Compound & Symmetry & Theory & Mean atomic volume [A^3/atom] \\
\hline
CNNbTi & R3m, no. 160 & PET-MAD-S 1.6 (machine-learned potential) & 11 \\